DFT results

Calculations on a SrTa2O6(311) slab (Pbcn) with DFT-r2SCAN yield a surface energy γ of 1.0 J/m^2.
Calculations on NaFe10Co12Bi2 (P4/mmm) with DFT-r2SCAN yield a mean atomic volume of 14 Å3/atom.